compound, case, theory, remark, result
O diffusion along the coincidence interface of Rh(111) with N-terminated wurtzite AlN(000-1), "surface cell ratio 4:3, misorientation 30°, ε1 = -0.1% and ε2 = -0.1% in AlN", PBEsol, the same calculation in r2SCAN missed its lab check; an idealized interface, energy of the substitutional O above the most stable state of O there 0.00 eV
amorphous In-Ga-O with In:Ga = 1:5, "O atom (bonded to 3 Ga; 2.70 Å from the defect) at an O vacancy holding one H (charge +1; as H on metal; the missing O was bonded to 3 Ga; nearest metals Ga at 1.8 Å, Ga at 1.9 Å, Ga at 2.2 Å, Ga at 3.6 Å and Ga at 3.8 Å)", r2SCAN, such values missed their lab check; a learned potential made the glass, quadrupole coupling C_Q of ¹⁷O 5.97 MHz; field-gradient asymmetry η 0.51